formula, space group, functional, ε2^inter(3 eV), ε2^inter(5 eV)
LaSb3Y2, "Immm, no. 71", r2SCAN+rVV10, 11, 10
MoIn4, Im-3m, r²SCAN, 17, 7.2
Ba4Bi5Pt2, "P2/m, no. 10", r2SCAN+rVV10, 9.8, 6.3
CuGa3Pt2, "R-3c, no. 167", r²SCAN, 11, 8.1